Simulation summary

AcPa3O8 (R-3m)
functional: r²SCAN
total spin moment M_spin with spin–orbit coupling (SOC): 1.64 μB per formula unit

CuYb2Li7N4 (No. 44)
functional: r²SCAN
total spin moment M_spin with spin–orbit coupling (SOC): 0.10 μB per formula unit

Ca3PuO6 (R-3)
functional: r²SCAN
total spin moment M_spin with spin–orbit coupling (SOC): 0.93 μB per formula unit

Ta6BaCs2O3Br15 (No. 163)
functional: r2SCAN+rVV10
total spin moment M_spin with spin–orbit coupling (SOC): 0.96 μB per formula unit

ZrIrP (P-62m)
functional: r²SCAN
total spin moment M_spin with spin–orbit coupling (SOC): 0.00 μB per formula unit

SnMn3Li2O8 (No. 36)
functional: r2SCAN+U
total spin moment M_spin with spin–orbit coupling (SOC): 3.00 μB per formula unit

Pu3LiK4O12 (No. 1)
functional: r2SCAN+U
total spin moment M_spin with spin–orbit coupling (SOC): 4.68 μB per formula unit

AuPd2RhBa6 (No. 146)
functional: r²SCAN
total spin moment M_spin with spin–orbit coupling (SOC): 0.55 μB per formula unit

Au2RhSc8 (No. 12)
functional: r²SCAN
total spin moment M_spin with spin–orbit coupling (SOC): 0.97 μB per formula unit

In2AuLa6 (No. 189)
functional: r²SCAN
total spin moment M_spin with spin–orbit coupling (SOC): 0.94 μB per formula unit

Zn2Y5Te2 (No. 64)
functional: r2SCAN+rVV10
total spin moment M_spin with spin–orbit coupling (SOC): 0.82 μB per formula unit

SnCu3F8 (No. 21)
functional: r2SCAN+U
total spin moment M_spin with spin–orbit coupling (SOC): 0.99 μB per formula unit

ZnPtBa6 (No. 163)
functional: r²SCAN
total spin moment M_spin with spin–orbit coupling (SOC): 0.27 μB per formula unit

La10Sn3Bi3 (P-62m)
functional: r²SCAN
total spin moment M_spin with spin–orbit coupling (SOC): 6.33 μB per formula unit

BiIr2Y5 (No. 140)
functional: r²SCAN
total spin moment M_spin with spin–orbit coupling (SOC): 0.42 μB per formula unit

Gd5Sb3 (P63/mcm)
functional: r2SCAN+rVV10
total spin moment M_spin with spin–orbit coupling (SOC): 38.58 μB per formula unit

SnAuSc4C2 (No. 187)
functional: r²SCAN
total spin moment M_spin with spin–orbit coupling (SOC): 0.64 μB per formula unit

Pt2Co7La3 (No. 166)
functional: r²SCAN
total spin moment M_spin with spin–orbit coupling (SOC): 1.82 μB per formula unit

Pu2MgK3O9 (No. 8)
functional: r2SCAN+U
total spin moment M_spin with spin–orbit coupling (SOC): 0.91 μB per formula unit

Sr6SnGe2 (Immm)
functional: r²SCAN
total spin moment M_spin with spin–orbit coupling (SOC): 1.96 μB per formula unit

Ga3Sc10Sb3 (No. 189)
functional: r²SCAN
total spin moment M_spin with spin–orbit coupling (SOC): 1.10 μB per formula unit

Ti5WPd4 (P4/mmm)
functional: r²SCAN
total spin moment M_spin with spin–orbit coupling (SOC): 1.30 μB per formula unit

Au2Sr3Ba2 (No. 12)
functional: r²SCAN
total spin moment M_spin with spin–orbit coupling (SOC): 0.40 μB per formula unit

HfCoBC (P4/nmm)
functional: r²SCAN
total spin moment M_spin with spin–orbit coupling (SOC): 0.10 μB per formula unit